* Rb5BrCl4 in C2/m: r2SCAN+SOC valence spin splitting 0.00 meV, valence spin splitting coefficient α 0.00 eV Å, conduction spin splitting 0.00 meV, conduction spin splitting coefficient α 0.00 eV Å